SOGGA predicts that Si4GeSn3 (P2) (-1.2% uniaxial strain along [001]) has a cell volume per atom of 24.9 Å3/atom.
AM05 predicts that La3Y3Au4Zn2 (I4/mmm) has a cell volume per atom of 23.9 Å3/atom.